Simulation summary

Crystal  Symmetry  Theory  Result
tetragonal neodymium nickel germanide (NdNi2Ge2)  I4/mmm, tetragonal  DFT (r2SCAN)  volume 16.7 Å³/atom
rhombohedral CuMnTeSe  R3m, rhombohedral  r2SCAN+rVV10  largest spin moment within a sphere 4.14 μB
hexagonal tantalum aluminum boride (Ta2AlB)  P63/mmc, hexagonal  DFT (r2SCAN)  bulk modulus 181 GPa
orthorhombic barium calcium magnesium phosphide (BaCaMgP2)  Cmc21, orthorhombic  r2SCAN+rVV10  bulk over shear modulus 1.51; longitudinal sound speed 5.27 km/s; transverse sound speed 3.12 km/s; mean sound speed 3.46 km/s; Debye temperature 347 K; minimum lattice thermal conductivity 0.73 W/(m K)
tetragonal lanthanum scandium silicide (LaScSi)  I4/mmm, tetragonal  DFT (r2SCAN)  log moment slope with log volume 0.21; hydrostatic bulk modulus 64.9 GPa
tetragonal Ba2NiSbN  P4/mmm, tetragonal  r2SCAN+rVV10  wavelength (dip in reflectance) 490 nm; reflectance (dip in reflectance) 31 %
La2Cu3GaAl4  P-4m2  DFT (r2SCAN)  quadrupole coupling size (Ga) 26.0 MHz; highest NQR line (Ga) 13.0 MHz
Ba2CuAgSb2  P-6m2  r2SCAN+rVV10  hole mass (in the ab plane) 0.13 m_e; hole mass (along c) 0.67 m_e
monoclinic barium indium phosphide (Ba3InP)  C2/m, monoclinic  r2SCAN+rVV10  field gradient Vzz (In) 5.26 ×10²¹ V/m²; field gradient's asymmetry (In) 0.29; quadrupole coupling size (In) 98.1 MHz; highest NQR line (In) 16.2 MHz; field gradient Vzz (P) -0.84 ×10²¹ V/m²; field gradient's asymmetry (P) 0.60
cubic barium zinc tantalum oxide (Ba2ZnTaO6)  Fm-3m, cubic  DFT (r2SCAN)  absorption of a small sphere in water (400 to 700 nm) 2.3 μm²/μm³; absorption of a small sphere in water (700 to 1350 nm) 30 μm²/μm³
triclinic C12H9ClN2O2Ru  P-1, triclinic  r2SCAN+rVV10  electrons per atom (filled shells, N 2p) 3.5; band centre from the valence band top (filled shells, N 2p) -5.13 eV; electrons per atom (filled shells, H 1s) 0.7; band centre from the valence band top (filled shells, H 1s) -5.61 eV; electrons per atom (filled shells, Ru 4d) 6.9; band centre from the valence band top (filled shells, Ru 4d) -2.09 eV
triclinic vanadium sulfide (V7S8)  P-1, triclinic  DFT (r2SCAN)  states at the Fermi level 0.075 per eV per atom
tetragonal Mg-Zr-Au compound MgZrAu2  P4/mmm, tetragonal  DFT (r2SCAN)  site moments (Zr) 0.46 μB
rhombohedral Ce6SbS12  R-3, rhombohedral  r2SCAN+rVV10  field gradient Vzz (Sb) 0.72 ×10²¹ V/m²; field gradient's asymmetry (Sb) 0.06; quadrupole coupling size (Sb) 9.43 MHz; highest NQR line (Sb) 2.83 MHz
trigonal rubidium sodium niobium chloride (RbNaNbCl6)  P-31c, trigonal  r2SCAN+rVV10 shifted to the HSE06 gap  calculated onset above band gap 0.13 eV; onset of direct absorption at 10 per μm 4.58 eV; direct absorption at 589 nm 0.00 per μm; efficiency of an ideal solar cell 0.5 μm thick by direct absorption 7.7 %
tetragonal aluminum tungsten oxide (Al2WO6)  P42/mnm, tetragonal  DFT (r2SCAN)  shear modulus 144 GPa; Young's modulus 361 GPa; Poisson ratio 0.25; density 6.40 g/cm³; hydrostatic bulk modulus 239 GPa; universal anisotropy index 0.94